Computed values

[r2SCAN] AgRh2La6 in P-31m, #162: r2SCAN Fermi-surface spread of the superconducting gap Δk, including any spin-orbit correction = 26 %, clean-limit λL (r2SCAN, SOC-corrected where applicable) = 121 nm, ξ_clean (r²SCAN, incl. spin-orbit coupling correction, if any) = 54 nm, λ × mean-squared phonon energy from r2SCAN (SOC correction included, if any) = 37 meV², logarithmic average phonon frequency ω_log = 3.7 meV